At the PBEsol level, MgTi4N4 (space group I4/mmm) shows a formation energy of -1.6 eV per atom.
According to r2SCAN, CrZrV2O6 (space group R3) has a formation energy of -2.8 eV per atom.